Computed values

compound & symmetry & case & functional & remark & result \\
\hline
Co6ZnCd2Si3 & Cmmm & - & r²SCAN+rVV10 & - & density of states within about 0.4 eV of the Fermi energy 0.539 states/eV per atom; E_mix (ref. Co2ZnSi and Co2CdSi, both P4/mmm) 16.57 meV atom⁻¹ \\
Sc3FeSi3 & C2/m & Ta substitutional on Sc (10-fold site), 1 in 18 & OFR2 & - & density of states within about 0.4 eV of the Fermi energy 0.616 states/eV per atom \\
RuPtNi2 & P4/mmm & Au substituting for Pt, 1 in 8 & vdW-DF-cx & - & density of states within about 0.4 eV of the Fermi energy 1.287 states/eV per atom \\
TiNiCuZn & F-43m & - & vdW-DF-cx & - & density of states within about 0.4 eV of the Fermi energy 0.698 states/eV per atom \\
WMoSn & I4/mmm & - & PBEsol & - & density of states within about 0.4 eV of the Fermi energy 0.399 states/eV per atom \\
ordered Ta0.875Nb0.125C & P2/m & - & r²SCAN & - & density of states within about 0.4 eV of the Fermi energy 0.296 states/eV per atom \\
MgZr2Ti & P4/mmm & neutral Zr antisite on the Ti site, 36-atom cell & r²SCAN & - & density of states within about 0.4 eV of the Fermi energy 0.851 states/eV per atom \\
Sn3GeSi12 & Cm & Ga substituting for Sn (next to 3 Si and 1 Sn), 1 in 9 & r²SCAN+SOC & doubtful: the average over energy may be far from the value at the Fermi level itself, and can even change the other way & density of states within about 0.4 eV of the Fermi energy 0.057 states/eV per atom \\
TiRuRhAl & F-43m & Ga substituting for Al, 1 in 8 & optB88-vdW & - & density of states within about 0.4 eV of the Fermi energy 0.162 states/eV per atom \\
MnCo3B2 & Fmm2 & - & r²SCAN & - & density of states within about 0.4 eV of the Fermi energy 0.555 states/eV per atom; spin polarisation in the vicinity of the Fermi level -20.57 %; maximum site-projected spin moment 3.001 Bohr magnetons \\
CdOsF6 & R-3 & - & r²SCAN & doubtful: the run may have ended in a false, metastable or unconverged electronic or spin state & density of states within about 0.4 eV of the Fermi energy 0.371 states/eV per atom; spin polarisation in the vicinity of the Fermi level -100 % \\
Ti3Mo3Ru7 & R3m & Hf substitutional on Mo (next to 4 Mo and 12 Ru), 1 in 12 & LDA & - & density of states within about 0.4 eV of the Fermi energy 1.183 states/eV per atom \\
Mg4Pd3In & P4/mmm & Al substitutional on Mg, 1 in 16 & PBEsol & - & density of states within about 0.4 eV of the Fermi energy 0.334 states/eV per atom \\
LiLaGe2 & Pnma & neutral vacant La site, 32-atom cell & HSE06 & - & density of states within about 0.4 eV of the Fermi energy 0.178 states/eV per atom \\
NiAg2Al5 & R3m & - & HSE06 & - & density of states within about 0.4 eV of the Fermi energy 0.309 states/eV per atom \\
Ni3Al2 & Fdd2 & Pt substitutional on Ni (site 1 of 2), 1 in 18 & HSE12s & - & density of states within about 0.4 eV of the Fermi energy 0.360 states/eV per atom \\
VNi2Al & P4/mmm & Cu substitutional on Ni, 1 in 16 & PBEsol & - & density of states within about 0.4 eV of the Fermi energy 0.890 states/eV per atom \\
NiCu7Zn4 & P-1 & - & EV93 & - & density of states within about 0.4 eV of the Fermi energy 0.338 states/eV per atom \\
Ag9In2Ga & P4/mmm & neutral vacant In site, 24-atom cell & SCAN+rVV10 & - & density of states within about 0.4 eV of the Fermi energy 0.304 states/eV per atom \\
RaCoTeO6 & P312 & neutral interstitial Cu, 27-atom cell & rMGGAC & - & density of states within about 0.4 eV of the Fermi energy 0.311 states/eV per atom; spin polarisation in the vicinity of the Fermi level -49.22 %; net spin magnetization integrated over the cell 1.987 Bohr magnetons; maximum site-projected spin moment 0.534 Bohr magnetons \\
Ti4AgCu3Al4 & Amm2 & neutral vacant Ti site (next to 2 Ag, 7 Al, 3 Cu and 4 Ti), 36-atom cell & PBEsol & - & density of states within about 0.4 eV of the Fermi energy 0.834 states/eV per atom; spin polarisation in the vicinity of the Fermi level -3.56 %; net spin magnetization integrated over the cell 8.669 Bohr magnetons; maximum site-projected spin moment 0.905 Bohr magnetons \\
Y2V2O7 & Fd-3m & Ta substitutional on vanadium, 1 in 8 & r²SCAN & doubtful: the average over energy may be far from the value at the Fermi level itself, and can even change the other way & density of states within about 0.4 eV of the Fermi energy 0.182 states/eV per atom \\
VSnS2Se2 & P-3m1 & Ga substituting for V, 1 in 4 & PBEsol+SOC & - & density of states within about 0.4 eV of the Fermi energy 0.400 states/eV per atom; net spin magnetization integrated over the cell 2.083 Bohr magnetons; maximum site-projected spin moment 0.896 Bohr magnetons; maximum magnitude of the site-projected orbital moment 0.017 Bohr magnetons \\
Ta2Pd9Au & P4/mmm & neutral Pd antisite on the Ta site, 24-atom cell & vdW-DF-C09 & - & density of states within about 0.4 eV of the Fermi energy 0.684 states/eV per atom \\